crystal; symmetry; system; method; result; experimental value
CdCl2-type nickel dioxide; -; -; r2SCAN+U+rVV10; volume 9.7 Å³/atom; -
Cu3Ir2 (0001); R-3m; slab: large; RPBE; "adsorption energy of O by RPBE 0.74 eV; adsorption energy of CO by RPBE -0.60 eV; adsorption energy of O less that of CO by RPBE 1.33 eV"; -
La2TeS2; Pnma; -; HSE06+D3; theoretical band gap 0.51 eV; -
Bi5La3O12; I-43m; -; r2SCAN+U; net magnetic moment 0.00 μB/atom; -
Ca4Fe14O25; R32; elements: metals; r2SCAN+U; energy of the cheapest swap of two unlike atoms 0.45 eV; -
Zr2BN; Cmcm; -; hybrid DFT (HSE06); theoretical band gap 0.00 eV; -
V3BiO9; C2/m; -; hybrid DFT (HSE06); theoretical band gap 2.66 eV; -
CaY2AlO5Cl; P4/nmm; -; hybrid DFT (HSE06); theoretical band gap 5.20 eV; -
Be12Zn4PoSe15; R3m; spin-unpolarized; r2SCANh; formation energy -0.87 eV/atom; -
Cr8O21; P-1; -; r2SCAN+U; formation energy -1.69 eV/atom; formation enthalpy -4677.7 kJ/mol (298 K)
Ga2Si3O9; P-1; carriers: electrons; hybrid DFT (HSE06); "electron mass in HSE06, in the lightest direction 0.38 mₑ; electron mass in HSE06, in the heaviest direction 0.42 mₑ; assured density-of-states mass of the electrons in HSE06 0.39 mₑ; complexity factor of the electrons in HSE06 1; assured complexity factor of the electrons in HSE06 1; least vertical distance from the electrons' band to the next, near its edge, in HSE06 1.93 eV"; -
Co4La3Si2B2Br; P4/mmm; -; DFT (r2SCAN); bulk modulus 77 GPa; -
InZnMgCuTe4; I-4; -; r2SCAN+rVV10; volume 30.2 Å³/atom; -
Pt3NiCo2 (131); Cmmm; -; RPBE; adsorption energy of C by RPBE 2.50 eV; -
Ta7GdO19; P-6c2; -; DFT (r2SCAN); volume 12.4 Å³/atom; -
Na6Sn2B4O16S; Fd-3; -; DFT (r2SCAN); formation energy -2.21 eV/atom; -
Be2Cd5O7; Cc; -; hybrid DFT (HSE06); theoretical band gap 2.12 eV; -
La12OCl34; P-1; -; an estimate of Ce³⁺'s light (r2SCAN+U ΔSCF and a learned potential's force constants); "estimated Stokes shift of Ce³⁺ 0.45 eV; estimated width of each of Ce³⁺'s two emission bands at 300 K 275 meV"; -
ScTa4Ge3; I4/mcm; (101) surface; DFT (r2SCAN); surface energy 2.03 J/m2; -
Zr2LiN3; C2/c; -; DFT (r2SCAN); "density 5.47 g/cm³; energy above competing phases 18 meV/atom; cohesive energy 6.23 eV/atom"; -
TiCu2Cs2GeO6; P2/c; -; r2SCAN+rVV10; bulk modulus 45 GPa; -
AlMnTa; Cmcm; -; DFT (r2SCAN); "density 9.73 g/cm³; energy above competing phases -26 meV/atom; cohesive energy 5.24 eV/atom; states at Fermi level 0.59 per eV per atom"; -
SnIn2ZnO6; R3; -; the study of doping limits (r2SCAN, against HSE06's band edges); "p-type doping limit above the valence-band top 2.33 eV; n-type doping limit below the conduction-band bottom -0.77 eV"; -
InSbO2F4; P21/c; -; r2SCAN+rVV10; volume 12.3 Å³/atom; -
antiperovskite AuCa3N (211); -; -; DFT (PBEsol); surface energy 0.85 J/m2; -
La2Po2O7; Fd-3m; -; r2SCAN+rVV10; formation energy -2.37 eV/atom; -
Gd15PbO24; P1; -; hybrid DFT (HSE06); theoretical band gap with spin-orbit coupling 2.18 eV; -
yttrium zirconate (Y2Zr2O7); Ama2; -; hybrid DFT (HSE06); formation energy -3.65 eV/atom; Y2Zr2O7 (Fm-3m): formation enthalpy -985.18 kcal/mol (298 K)
AlSiCN; P3m1; -; DD-r2SCANH; excess of the least direct gap over the band gap by DD-r2SCANH 1.01 eV; -
BiSn2Ba; R-3m; -; r2SCAN+rVV10; volume 32.5 Å³/atom; -
Ni4SiO6; Pmma; -; r2SCAN+U; formation energy -1.71 eV/atom; -
Sc2AgLiSe2S2; R-3m; -; hybrid DFT (HSE06); net magnetic moment 0.00 μB/atom; -